DFT results

The (101) surface of Hf5SnSb2 [I4/mcm] (7.5 Å film) was studied in PBEsol, where its work function φ equals 3.93 eV.

The (111) facet of MnSb2 [Pa-3, no. 205] (7.5 Å slab) was studied in PBEsol, where its net spin moment equals 1.02 Bohr magnetons per atom.

The (10-10) facet of Sc3NiAl5 [P-62m, no. 189] (5.8 Å slab) was studied in SevenNet-l3i5 (machine-learned potential), where its E_surf equals 1.30 J m⁻².

Fe3Co2Pt [P-3m1, no. 164] was studied in EAM (force field), where its bulk elastic modulus equals 229 GPa.

Within r2SCAN+rVV10, Sn_Al (6-fold site) in CaAl2SiO6 [Cc, no. 9] (substitution level 1/8) is found to have a total magnetic moment per cell of 1 μ_B and a largest local spin magnetic moment μ_spin of 0.217 μ_B.

Within r2SCAN+D3(BJ)-ATM, neutral V_Pt (site 2 of 3) in Sr2Pt4GaAl3 [P-4m2, no. 115] (supercell of 30 atoms) is found to have a density of states within about 0.4 eV of the Fermi energy of 0.424 states/eV per atom.

Within r2SCAN, the (010) facet of TaCo [Cmcm, no. 63] (12.4 Å slab) is found to have an average nearest-neighbor distance of 2.491 Å, a slab thickness d between the centres of the outermost atoms of 11.32 Å and a shortest nearest-neighbor distance of 2.333 Å.

The (10-11) surface of Mo2Al [P-3m1] (6.6 Å film) was studied in HSE06, where its density of states within about 0.2 eV of the Fermi energy equals 0.379 states/eV per atom.